Computed values

compound  symmetry  case  functional  remark  acceptor ionization energy (0/-) [eV]
monoclinic hafnium zirconate  Pc  magnesium atom occupying a hafnium lattice site paired with a lanthanum atom occupying a zirconium lattice site, alloy with ordered site occupancy  PBE0  the host may rearrange around La_Zr–Mg_Hf(0); the host may rearrange around La_Zr–Mg_Hf(-1)  1.45